First-principles data

β-Si3N4(0001) with NH2 and NH coverages of 6.0 and 6.0 nm⁻², etch step (*N)2(*NH)Si(OCH3) + HF(g) + H2O(g) → (*N)2SiF(OCH3)···*NH2 + H2O(g) (HF adding across the Si-N back bond (to *NH), with H2O as the proton's relay), simulation box with 1.50 nm² in-plane area by HSE06-D3(BJ)//r2SCAN+rVV10 with a ωB97M-V cluster correction (remark: r2SCAN+rVV10 missed its lab check on barriers) → energy barrier from the adsorbed reactants to the transition state 1.36 eV, transition-state energy relative to the separated reactants 0.03 eV, effective activation energy Ea,eff (largest rise from any state to any subsequent state, desorption included) 1.65 eV
α-cristobalite SiO2(101) with 4.9 single silanols per nm², etch step (*O)2SiF2 + HF(g) + NH3(g) → (*O)SiF3 + *OH + NH3(g) (HF breaking the Si-O back bond, with NH3 as the proton's relay; once the site has reacted with 1 HF), 1.63 nm² cell by HSE06-D3(BJ)//r2SCAN+rVV10 (remark: r2SCAN+rVV10 missed its lab check on barriers; a higher saddle may lie on the way) → intrinsic activation energy (relative to the adsorbed reactant) 0.69 eV, transition-state energy relative to the separated reactants -0.90 eV, barrier for the reverse step, starting from an intermediate 0.49 eV, Ea,overall (largest rise from any state to a later one, incl. desorption) 1.32 eV
bare (110)-oriented GaAs substrate, etch step (*As)(*Br)GaBr2 → the surface without it + GaBr3(g) (GaBr3 leaving; once the site has reacted with 3 Br2), simulation box with 1.35 nm² in-plane area by RPBE//r2SCAN+rVV10 (remark: not checked against measurements; no saddle was found) → reaction barrier height 0.00 eV
bixbyite-type Y2O3(111), hydroxylated, with a bridging OH density of 3.1 nm⁻², reaction OH* + N2H4 → NHNH2* + H2O (surface group's replacement), simulation box cross-sectional area: 1.94 nm2 by HSE06-D3(BJ)//r2SCAN+rVV10 (remark: not checked against measurements; a higher saddle may lie on the way; the saddle covers only part of the step; the saddle may be that of another motion) → Ea (from the adsorbed state) 0.87 eV, transition-state energy relative to the separated reactants -0.43 eV, reverse reaction barrier, measured from an intermediate 0.47 eV, overall ΔE‡ including the desorption step (greatest rise from any state to any that follows it) 1.58 eV
Ge(100)-(2×1) with mixed SH/H termination, one SH and one H on every dimer, all SH on a common side of the row, etch step (*Ge)2(*GeH)Ge(SH) + H2O(g) + H2O(g) → (*Ge)2(*GeH)Ge(OH) + H2O(g) + H2S(g) (H2O replacing SH, with a second H2O as the proton's relay), site Ge, bonds at the start: S 2.26 Å, Ge 2.45 Å, Ge 2.46 Å, Ge 2.50 Å, 1.28 nm² cell by RPBE//r2SCAN+rVV10 (remark: r2SCAN+rVV10 missed its lab check on barriers) → intrinsic activation energy (relative to the adsorbed reactant) 1.44 eV, transition-state energy relative to the separated reactants 1.27 eV, transition-state energy relative to the adsorbed products 0.16 eV, Ea,overall (largest rise from any state to a later one, incl. desorption) 1.44 eV
clean InN (11-20), reaction NH3(g) → NH2* + H* (dissociative adsorption; NH2 goes to the In atom and H to the N atom) at two bonded surface atoms (bare In and bare N), slab model with a 1.40 nm² lateral cell by rev-vdW-DF2//r2SCAN+rVV10 (remark: r2SCAN+rVV10 missed its lab check on barriers) → activation barrier from the adsorbed state 1.20 eV, transition-state energy relative to the separated reactants -0.21 eV, reverse barrier 0.98 eV
(10-10)-oriented GaN with one Ga–NH2 bond per surface Ga and one N–H bond per surface N, etch step *Ga + *NH + HF(g) + HF(g) → *Ga-F + *NH-H + HF(g) (HF splitting its H-F bond over Ga and NH, with a second HF as the proton's relay), simulation box with 0.99 nm² in-plane area by HSE06-D3(BJ)//r2SCAN+rVV10 (remark: not checked against measurements; a higher saddle may lie on the way; other bonds change too; the products lie above the transition state; the saddle covers only a later part of the step; the saddle may be that of another motion) → barrier height above the first point on the reaction path 0.04 eV, transition-state energy relative to the separated reactants -1.95 eV, effective activation energy Ea,eff (largest rise from any state to any subsequent state, desorption included) 1.84 eV
Si(111) with one F on each top Si atom, etch step (*Si)SiF3 + Br(g) → *Si• + SiBrF3(g) (Br• breaking the last Si-Si back bond; once the site has reacted with 2 F2), periodic surface cell, 1.15 nm² in area by HSE06-D3(BJ)//r2SCAN+rVV10 (remark: this method missed its lab check on barriers; an adsorbed atom starts beneath the surface; its electronic state is in doubt; semilocal DFT tends to lower or remove radicals' barriers) → intrinsic activation energy (relative to the adsorbed reactant) 0.51 eV, transition-state energy relative to the adsorbed products 2.93 eV
Si0.5Ge0.5(100)-(2×1), with one Cl on each dimer atom, etch step (*Ge)2GeCl2 + HCl(g) → (*Ge)GeCl3 + *GeH (HCl breaking the Ge-Ge back bond; once the site has reacted with 1 HCl), at the Ge that starts bonded to Cl at 2.17, Cl at 2.18, Ge at 2.45 and Ge at 2.46 Å, whose 2.46 Å bond breaks, 1.22 nm² cell by HSE06-D3(BJ)//r2SCAN+rVV10 with a ωB97M-V cluster correction (remark: r2SCAN+rVV10 missed its lab check on barriers; includes the strain of a crowded layer; one random arrangement of the alloy) → energy barrier from the adsorbed reactants to the transition state 2.05 eV, transition-state energy relative to the separated reactants 1.87 eV, reverse barrier 2.03 eV, Ea,overall (largest value of later-state energy minus earlier-state energy) 2.05 eV
otherwise clean (110)-oriented InAs surface, reaction CH3* + H* → CH4(g) (recombinative desorption) at two bonded surface atoms (In-CH3 and As-H), slab model with a 1.57 nm² lateral cell by r2SCAN+rVV10 (remark: this method missed its lab check on barriers) → forward activation energy 1.50 eV, energy barrier of the reverse surface reaction, from adsorbed products 2.15 eV
chlorinated α-Al2O3(0001) (terminal Cl: 5.1 per nm², bridging OH: 5.1 per nm²), reaction O-H* + Zr(NMe2)4 → O-Zr(NMe2)3* + HNMe2 (first ligand exchange), slab model with a 1.37 nm² lateral cell by HSE06-D3(BJ)//r2SCAN+rVV10 (remark: r2SCAN+rVV10 missed its lab check on barriers; a higher saddle may lie on the way; a lower path may exist) → Ea from an intermediate 3.63 eV, transition-state energy relative to the separated reactants 0.97 eV, reverse barrier relative to an intermediate state 2.76 eV
monoclinic HfO2(-111) bearing 2.3 terminal OH and 2.3 bridging OH per nm² (hydroxylated), reaction O-H* + GeCl4 → O-GeCl3* + HCl (first ligand exchange), simulation box cross-sectional area: 1.31 nm2 by RPBE//r2SCAN+rVV10 (remark: r2SCAN+rVV10 missed its lab check on barriers; other bonds change too; the saddle may be that of another motion) → Ea from an intermediate 0.99 eV, transition-state energy relative to the separated reactants 0.73 eV, reverse reaction barrier, measured from an intermediate 0.61 eV
hydrogen-covered AlN(000-1), reaction Zn(C2H5)2(g) + H* → ZnC2H5* + C2H6(g) (exchange with a surface group; the molecule's C atom bonds to the surface group's H atom, and the rest of the molecule stays on the surface) at a surface N atom, H on three of every four top atoms, 1.00 nm² cell by HSE06-D3(BJ)//r2SCAN+rVV10 (remark: not checked against measurements) → Ea (from the adsorbed state) 1.12 eV, transition-state energy relative to the separated reactants -0.28 eV, reverse energy barrier from the product state before desorption 1.16 eV, overall ΔE‡ including the desorption step (greatest rise from any state to any that follows it) 1.12 eV
clean GaAs (110), reaction AsH3(g) → AsH2* + H* (dissociative adsorption; AsH2 goes to the Ga atom and H to the Sb atom) at two bonded surface atoms (bare Ga and bare Sb), slab model with a 1.35 nm² lateral cell by HSE06-D3(BJ)//r2SCAN+rVV10 (remark: r2SCAN+rVV10 missed its lab check on barriers) → activation barrier from the adsorbed state 1.20 eV, transition-state energy relative to the separated reactants 0.35 eV, reverse barrier 0.59 eV
ScF3(100) at its fivefold site, ligand transfer F* + TiCl4 → Cl* + TiFCl3, which hands Cl to a top Sc atom (originally bonded to 5 F; already with 1 Cl in place of as many F), 1.62 nm² cell by r2SCAN+rVV10 (remark: this method missed its lab check on barriers; a higher saddle may lie on the way; a lower path may exist; other bonds change too; the products lie above the transition state; the saddle covers only part of the step) → intrinsic activation energy (relative to the adsorbed reactant) 0.09 eV, transition-state energy relative to the separated reactants -1.17 eV, Ea,overall (largest rise from any state to a later one, incl. desorption) 1.64 eV
RuO2 (110) surface, no adsorbates, etch step NF3(g) → F (on 1 Ru) + NF2 (on 1 Ru) (NF3 breaking its N-F bond), periodic surface cell, 1.18 nm² in area by rev-vdW-DF2//r2SCAN+rVV10 (remark: not checked against measurements; its electronic state is in doubt; r2SCAN+rVV10's magnetism here may be an artefact) → intrinsic activation energy (relative to the adsorbed reactant) 0.07 eV, transition-state energy relative to the separated reactants -0.63 eV, reverse barrier 1.96 eV, overall barrier height, max(Ej − Ei) for state j after state i 0.07 eV
a-SiOₓ (x = 1.75, Si40O70 model), reaction Si-O + HCl → Si-Cl + H-O of one molecule with one Si-O bond, for the bond with the lowest-energy transition state found by PBE0-D3(BJ) on r2SCAN+rVV10 geometries (remark: barely checked against measurements; the glass is a bond-switching model; probably about 0.2 eV too low, to judge by coupled cluster on molecules) → barrier height from the molecule's lowest-energy configuration adjacent to the bond 0.58 eV
bare anatase TiO2(001), etch step SF4(g) → F (on 1 Ti) + SF3 (on 1 O), with the surface's Ti-O parted (SF4 breaking its S-F bond), 1.28 nm² cell by r2SCAN+rVV10 (remark: not checked against measurements; no saddle was found; the surface is metastable, as it has a lower form) → forward activation energy, relative to the initial state (IS) 0.00 eV
RuAl(110) with 1.0 Cl per nm² on the terrace, etch step *RuCl + *Cl → RuCl2(g) (the Ru is an adatom, and takes Cl from the terrace), periodic surface cell, 1.00 nm² in area by rev-vdW-DF2//r2SCAN+rVV10 (remark: not checked against measurements; a higher saddle may lie on the way; a lower path may exist; its electronic state is in doubt; r2SCAN+rVV10's magnetism here may be an artefact) → barrier height 0.80 eV, transition-state energy relative to the adsorbed products 0.51 eV
otherwise H-terminated Ge(111), reaction I* + H* → HI(g) (recombinative desorption) at two neighbouring top atoms (Ge-I and Sn-H), slab model with a 1.25 nm² lateral cell by HSE06-D3(BJ)//r2SCAN+rVV10 (remark: r2SCAN+rVV10 missed its lab check on barriers; no saddle was found) → forward activation energy 2.45 eV
(110)-oriented GaP surface, otherwise free of adsorbates, reaction CH3* + H* → CH4(g) (recombinative desorption) at two bonded surface atoms (Ga-CH3 and P-H), simulation box cross-sectional area: 1.25 nm2 by HSE06-D3(BJ)//r2SCAN+rVV10 (remark: r2SCAN+rVV10 missed its lab check on barriers; a higher saddle may lie on the way) → activation energy Ea 1.89 eV, reverse energy barrier from the product state before desorption 1.88 eV
(111) SrF2 surface, ligand transfer F* + AlCl(CH3)2 → CH3* + AlFCl(CH3), which hands CH3 to a top Sr atom (originally bonded to 7 F), periodic surface cell, 1.29 nm² in area by r2SCAN+rVV10 (remark: this method missed its lab check on barriers; a higher saddle may lie on the way) → intrinsic activation energy (relative to the adsorbed reactant) 2.48 eV, transition-state energy relative to the separated reactants 0.45 eV, transition-state energy relative to the adsorbed products 1.46 eV, Ea,overall (largest rise from any state to a later one, incl. desorption) 3.23 eV
otherwise clean GaN(10-10) slab with a single Mg atom in the nearest like top site that has no bond to the site, reaction CH3* + H* → CH4(g) (recombinative desorption) at two bonded surface atoms (Ga-CH3 and N-H), slab model with a 1.32 nm² lateral cell by r2SCAN+rVV10 (remark: this method missed its lab check on barriers) → forward activation energy 2.27 eV, energy barrier of the reverse surface reaction, from adsorbed products 1.04 eV
bare Ti-terminated TiN(111), etch step HF(g) → F (on 3 Ti) + H (on 3 Ti) (HF breaking its H-F bond), periodic surface cell, 0.93 nm² in area by RPBE//r2SCAN+rVV10 (remark: not checked against measurements; its electronic state is in doubt; r2SCAN+rVV10's magnetism here may be an artefact) → intrinsic activation energy (relative to the adsorbed reactant) 0.02 eV, transition-state energy relative to the separated reactants -0.17 eV, reverse barrier 2.89 eV
otherwise clean (110)-oriented InSb surface, reaction CH3* + H* → CH4(g) (recombinative desorption) at two bonded surface atoms (In-CH3 and Sb-H), slab model with a 1.80 nm² lateral cell by HSE06-D3(BJ)//r2SCAN+rVV10 (remark: r2SCAN+rVV10 missed its lab check on barriers) → forward activation energy 1.42 eV, energy barrier of the reverse surface reaction, from adsorbed products 2.28 eV
InP (110) surface, no adsorbates, etch step *InF + HF(g) → *InF-F + H (on 1 P), where F is shared with In (HF splitting its H-F bond; once the site has reacted with 1 HF), periodic surface cell, 1.47 nm² in area by rev-vdW-DF2//r2SCAN+rVV10 (remark: not checked against measurements; a barrierless path may exist; a higher saddle may lie on the way; a lower path may exist) → intrinsic activation energy (relative to the adsorbed reactant) 0.65 eV, transition-state energy relative to the separated reactants -0.41 eV, barrier for the reverse step, starting from an intermediate 0.34 eV
clean platinum (111) surface, reaction SiCl4 → SiCl3* + Cl* (dissociative adsorption), slab model with a 1.07 nm² lateral cell by r2SCAN+rVV10 (remark: this method missed its lab check on barriers; its electronic state is in doubt) → activation barrier from the adsorbed state 0.02 eV, transition-state energy relative to the separated reactants -0.64 eV, reverse barrier 1.05 eV, overall kinetic barrier (largest cumulative energy climb between any state and a later one) 0.02 eV
Co(0001) with 4.8 Cl per nm² on its terrace, etch step *CoCl + *Cl → CoCl2(g) (the Co is an adatom, and takes Cl from the terrace), 0.84 nm² cell by rev-vdW-DF2//r2SCAN+rVV10 (remark: not checked against measurements; a lower path may exist; the saddle may be that of another motion) → barrier height 0.19 eV, transition-state energy relative to the adsorbed products 0.33 eV
fluorinated bixbyite In2O3(111), with 3.4 F per nm², ligand transfer F* + Al(CH3)3 → CH3* + AlF(CH3)2, which hands CH3 to a top In atom (originally bonded to 3 O and 3 F; already with 2 CH3 in place of as many F; already 2.7 Å from its original site), 1.78 nm² cell by HSE06-D3(BJ)//r2SCAN+rVV10 (remark: r2SCAN+rVV10 missed its lab check on barriers; a higher saddle may lie on the way; the reagent may bind far more strongly at the surface's O) → intrinsic activation energy (relative to the adsorbed reactant) 0.88 eV